Computed values

LDA predicts that rutile TiO2 with 1 La for Ti and 1 interstitial H in 8 formula units (lowest arrangement found, stress-free, space group P1, the ideal rutile cell's axes a ≤ b, single domain at 0 K and fixed strain) (remark: the same calculation in r2SCAN+rVV10 missed its lab check; the rutile cell is partly reconstructed; undoped rutile TiO2 comes out much too soft) has a min. principal dielectric constant (static) of 15.6, an intermediate principal static dielectric constant of 44.5 and a maximum static dielectric eigenvalue ε_max of 47.7.

r2SCAN+rVV10 gives the etch step F2(g) → F (on a further Si) + F (on the site's own Si and its neighbour Si), with the surface's Si-Si parted (the first reaction of F2 near the Si-H end group's bond of (*Si)2(*SiH)SiH) on H-terminated Si(100)-(2×1), one H per dimer atom (1.18 nm² surface cell) (remark: not checked against measurements) a ΔE_rxn (separated reactants → product) of -5.95 eV.